We ran r2SCAN on intermetallic Ti₃Co₄Zn (R3̄m, rhombohedral) and found that its average volume per atom is 12.7 Å³ per atom. We ran PBEsol on Ba2MgIn3 (Cm) and found that its bulk elastic modulus is 33 GPa.